Task: estimate the LDA (VWN) result for the (110) surface of ZrTiN2 [P4/mmm] (8.8 Å film) (remark: doubtful: it includes the strain energy of another functional's geometry).
Answer: surface energy γ 1.7 J/m2

Task: estimate the r2SCAN result for the (001) surface of CaC2 [I4/mmm] (9.5 Å film).
Answer: surface energy γ 0.7 J/m2

Q: What does LDA give for tetragonal NiZn(110) (film thickness 9.4 Å) (remark: doubtful: it includes the strain energy of another functional's geometry)?
A: The surface energy γ is 2.5 J/m2.

Q: What does WC give for α-chromium(111) (film thickness 7.3 Å) (remark: doubtful: it includes the strain energy of another functional's geometry)?
A: The surface energy γ is 3.8 J/m2.
Experiment gives Cr (bcc, Im-3m) a mean surface energy of 2.2 J/m².

Task: estimate the PBE+D3(BJ) result for the (110) surface of Li [Im-3m] (9.7 Å film).
Answer: surface energy γ 0.7 J/m2

Task: estimate the PBEsol result for ordered Hf$_{0.5}$Zr$_{0.5}$O$_2$(100) [Pmmn, No. 59] (film thickness 5.4 Å).
Answer: surface energy γ 1.8 J/m2

Task: estimate the BLYP result for L10 iron palladium(110) (film thickness 7.6 Å) (remark: doubtful: it includes the strain energy of another functional's geometry).
Answer: surface energy γ 1.4 J/m2

Q: What does LDA give for Al$_2$NiTa(100) [I$\bar{4}$m2, No. 119] (film thickness 7.6 Å) (remark: doubtful: it includes the strain energy of another functional's geometry)?
A: The surface energy γ is 2.2 J/m2.

Task: estimate the MACE-MPA-0 (machine-learned potential) result for the (100) surface of CaCu2Si2 [I4/mmm] (4.1 Å film).
Answer: surface energy γ 1.1 J/m2

Task: estimate the SevenNet-0 (machine-learned potential) result for IrRu(11$\bar{2}$0) [P$\bar{6}$m2, No. 187] (film thickness 8.1 Å).
Answer: surface energy γ 2.9 J/m2

Task: estimate the EAM (force field) result for ordered W$_{0.5}$Mo$_{0.5}$(010) [Cmmm, No. 65] (film thickness 9.0 Å).
Answer: surface energy γ 2.4 J/m2

Q: What does MACE-MPA-0 (machine-learned potential) give for Mg$_3$Pb$_2$Se$_6$Sn(010) [C2/m, No. 12] (film thickness 18.5 Å)?
A: The surface energy γ is 0.3 J/m2.

Q: What does WC give for Ge$_3$Ni$_2$(10$\bar{1}$0) [P$\bar{3}$m1, No. 164] (film thickness 10.5 Å) (remark: doubtful: it includes the strain energy of another functional's geometry)?
A: The surface energy γ is 1.3 J/m2.

Task: estimate the EAM (force field) result for Al$_2$Cu(10$\bar{1}$0) [P$\bar{3}$m1, No. 164] (film thickness 4.9 Å).
Answer: surface energy γ 1.2 J/m2

Task: estimate the PET-OMat-S (machine-learned potential) result for the (010) surface of Cd3ZnSe2Te2 [Cm] (11.1 Å film).
Answer: surface energy γ 0.2 J/m2

Task: estimate the PBEsol result for CuPt-ordered In$_{0.5}$Ga$_{0.5}$Sb(11$\bar{2}$0) (film thickness 6.7 Å).
Answer: surface energy γ 0.5 J/m2